DFT results

compound; symmetry; system; functional; remark; surface formation energy [J/m²]
ZrPtGe; P63mc; (11-20) surface, 4.3 Å film; optPBE-vdW; doubtful: it includes the strain energy of another functional's geometry; 1.53
hexagonal Cl3CsV; -; (11-20)-oriented surface, 7.2 Å thick film; HSEsol; "not the ground state; doubtful: it includes the strain energy of another functional's geometry"; 0.15
Ga2MnO8W; Cmmm; (010)-oriented surface, 10.0 Å thick film; r2SCAN+rVV10; doubtful: it includes the strain energy of another functional's geometry; 0.59
VMnRuCo; F-43m; (110) surface, 4.1 Å film; r2SCAN+rVV10; doubtful; 2.69
Au2BiSn; Pmmn; (001)-oriented surface, 7.8 Å thick film; DFT (r2SCAN); -; 0.39
Cu3O6Sr2Y; P4/mmm; (101)-oriented surface, 7.1 Å thick film; DFT (PBEsol); -; 0.87
AgGaS2; Pmn2_1; (100)-oriented surface, 5.8 Å thick film; hybrid DFT (HSE06); -; 0.24
GeIn4S3; I4/mmm; (100)-oriented surface, 13.9 Å thick film; DFT (r2SCAN); -; 0.35
Hf2Se; P63/mmc; (0001) surface, 12.2 Å film; r2SCAN+SOC; doubtful: it includes the strain energy of another functional's geometry; 2.67
Y3ZnGa3Ge2; P-62m; (10-10) surface, 18.3 Å film; r2SCAN+SOC; doubtful: it includes the strain energy of another functional's geometry; 1.02
Ta2Co3Au2; R-3m; (0001) surface, 6.6 Å film; MACE-MPA-0 (machine-learned potential); -; 1.17
Ti2NiZn5; I4/mmm; (100) surface, 9.6 Å film; DFT (LDA); doubtful: it includes the strain energy of another functional's geometry; 1.86
BaIrIn2; R3m; (11-20) surface, 4.7 Å film; PET-MAD-S 1.6 (machine-learned potential); -; 0.64
Ge2NiYZn; I-4m2; (100)-oriented surface, 6.0 Å thick film; r2SCAN+rVV10; -; 1.61
CoNi2Pt; P4mm; (110)-oriented surface, 7.4 Å thick film; SevenNet-l3i5 (machine-learned potential); -; 2.05
Ag2CaGa; R-3m; (10-10)-oriented surface, 6.5 Å thick film; HISS; doubtful: it includes the strain energy of another functional's geometry; 0.82